DFT results

Calculations on Sc2MgCu3 (P-3m1) with r²SCAN yield a wavelength of the dip in R(λ) of 490 nm and a minimum reflectance of the dip of 34 %.
Calculations on C2GeNb4Sn (P-6m2) with r²SCAN yield a wavelength of the dip in R(λ) of 480 nm and a minimum reflectance of the dip of 46 %.
With r2SCAN+rVV10, we obtain for Ba6OSSn2 (Fm-3m) a wavelength of the dip in R(λ) of 440 nm and a minimum reflectance of the dip of 31 %.
Calculations on CaLu2 (Fd-3m) with r²SCAN yield a wavelength of the dip in R(λ) of 560 nm and a minimum reflectance of the dip of 52 %.
With r2SCAN+rVV10, we obtain for Ac4Br2NiRh (P2/m) a wavelength of the dip in R(λ) of 550 nm and a minimum reflectance of the dip of 30 %.
With r2SCAN+rVV10, we obtain for Y4PdTeSe2 (P2/m) a wavelength of the dip in R(λ) of 410 nm and a minimum reflectance of the dip of 24 %.
Calculations on BiGa2Mg (P4/mmm) with r²SCAN yield a wavelength of the dip in R(λ) of 580 nm and a minimum reflectance of the dip of 73 %.
With r²SCAN, we obtain for In5Ni2Y (Immm) a wavelength of the dip in R(λ) of 480 nm and a minimum reflectance of the dip of 56 %.